Li2HgSnTe4 (I-42m) / r2SCAN+rVV10 / shear modulus μ 11 GPa / tensile modulus 29 GPa
2H-NbS₂ / r2SCAN+rVV10 / shear modulus μ 33 GPa / tensile modulus 81 GPa
Er₄Ni₃Ge (No. 25) / r²SCAN / shear modulus μ 27 GPa / tensile modulus 74 GPa
Sc₂ZrN₃ (No. 164) / r²SCAN / shear modulus μ 174 GPa / tensile modulus 416 GPa